Simulation summary

Q: What does hybrid DFT (HSE06) give for an O vacancy with added 2 H near the interface of amorphous Al2O3 on amorphous InGa3Zn2O8 (1.1 Å into the amorphous InGa3Zn2O8 from interface 1) (remark: one site in one model; shallow levels aren't counted; the passivant doesn't stay bonded at the defect; includes a wider rearrangement of the stack)?
A: The stable charge state at the VBM of amorphous InGa$_{3}$Zn$_{2}$O$_{8}$ is 4 e and the charge state of lowest formation energy at the conduction band minimum of amorphous InGa$_{3}$Zn$_{2}$O$_{8}$ is 2 e.

Q: What does hybrid DFT (HSE06) give for V_O + N near the interface of a-HfO$_{2}$ on a-InGa$_{3}$Zn$_{2}$O$_{8}$ (0.7 Å deep in a-InGa$_{3}$Zn$_{2}$O$_{8}$, measured from interface 1) (remark: one site in one model; shallow levels aren't counted; includes a wider rearrangement of the stack)?
A: The stable charge state at the VBM of amorphous InGa$_{3}$Zn$_{2}$O$_{8}$ is 4 e and the charge state of lowest formation energy at the conduction band minimum of amorphous InGa$_{3}$Zn$_{2}$O$_{8}$ is -1 e.